Computed values

When Sn impurity in palladium silicide (Pd₂Si) [P-62m] (rich limits set by the pure elements or spontaneous vacancies, ignoring other compounds) is calculated with optB86b-vdW on r2SCAN geometries (remark: the same calculation in r2SCAN missed its lab check; this route is in doubt), the Pd-rich equilibrium activation enthalpy of diffusion via V_Pd, with its most stable site as the zero of energy is 5.66 eV and the equilibrium activation energy for diffusion by the Pd vacancy mechanism, relative to its most stable site (Si-rich limit) is 1.62 eV.